Computed values

When the gas-phase reaction Cu(guan) → Cu + guan (guan: N,N'-diisopropyl-2-dimethylamidoguanidinato) is calculated with PBE0-D3(BJ), the smallest Cu-N interatomic distance to the leaving ligand in the reactant is 1.994 Å, the longest Cu-N bond length to the leaving ligand in the reactant is 1.997 Å, the summed Wiberg-Mayer bond order to the departing ligand is 0.68, the net charge on the dissociating ligand in the undissociated reactant from Bader analysis is -0.55 e and the electronic dissociation energy to unrelaxed fragments is 313 kJ mol⁻¹.